First-principles data

Within PBEsol on r2SCAN+rVV10 geometries, a free-standing (0001) film of 4 cation layers cut from hexagonal (P-3m1) La2O3 (Miller indices referred to a 3.9 × 3.9 × 6.1 Å cell, 2×2 surface cell, 3 H₂O adsorbed per 53 Å² cell on each surface) (remark: not checked against measurements; the film left that phase as it relaxed, and what it became depends on the search; the phase may yet survive in DFT; sensitive to the arrangement of H) is found to have an absolute value of the vacuum-level discontinuity across the film of 0.00 eV.

Within r2SCAN+rVV10, a free-standing rutile (P42/mnm) TiO₂(001) slab with 10 cation layers ((2×2) surface cell of 84 Å², 2 H₂O adsorbed per side) (remark: not checked against measurements; sensitive to the arrangement of H) is found to have an absolute value of the vacuum-level discontinuity across the film of 0.00 eV and an ionisation potential shift relative to the clean slab (measured from the bulk valence band maximum, averaged over the two faces) of 1.10 eV.

Within PBEsol on r2SCAN+rVV10 geometries, an M-phase (P21/c) HfO₂ (011) film with 8 layers of metal ions and vacuum on both sides (double-sided HCl adsorption, 1 per side per 37 Å² cell) (remark: not checked against measurements; sensitive to the arrangement of H) is found to have an absolute value of the vacuum-level discontinuity across the film of 0.00 eV.

Within r2SCAN on r2SCAN+rVV10 geometries, an M-phase (P21/c) ZrO₂ (011) film with 8 layers of metal ions and vacuum on both sides (double-sided HCl adsorption, 3 per side per 38 Å² cell) (remark: not checked against measurements; sensitive to the arrangement of H) is found to have an absolute value of the vacuum-level discontinuity across the film of 0.00 eV.

a free-standing α-Al₂O₃(011̄2) slab (corundum, R3̄c) with 8 cation layers (indexing cell 4.8 Å × 4.8 Å × 13.0 Å, HF uptake of 2 per 24 Å² per side) was studied in r2SCAN+rVV10 (remark: not checked against measurements; sensitive to the arrangement of H), where its absolute value of the vacuum-level discontinuity across the film equals 0.00 eV and its ionisation potential shift relative to the clean slab (measured from the bulk valence band maximum, averaged over the two faces) equals 2.56 eV.

a freestanding MgO thin film with (110) surfaces and 10 cation layers derived from the Fm-3m rocksalt structure ((2×2) surface cell of 50 Å², 2 NH₃ adsorbed per side) was studied in r2SCAN+rVV10 (remark: not checked against measurements; sensitive to the arrangement of H), where its absolute value of the vacuum-level discontinuity across the film equals 0.01 eV and its ionisation potential shift relative to the clean slab (measured from the bulk valence band maximum, averaged over the two faces) equals -0.04 eV.

Within r2SCAN on r2SCAN+rVV10 geometries, a free-standing (100) film of 6 cation layers cut from monoclinic (P21/c) Hf0.5Zr0.5O2 (Hf and Zr in alternate planes, with 1 NH3 taken up on each face per 27 Å² cell) (remark: not checked against measurements; sensitive to the arrangement of H) is found to have an absolute value of the vacuum-level discontinuity across the film of 0.00 eV.